Calculated properties

GdIn<sub>7</sub>Se<sub>19</sub>S (#4), (20-1) surface plane by r²SCAN => γ<sub>surf</sub> 0.04 J m⁻²
FeNi<sub>3</sub>Pt<sub>2</sub> (#65), neutral Fe vacancy, Fe-rich by r²SCAN => defect formation enthalpy ΔH<sub>f</sub> 2.09 eV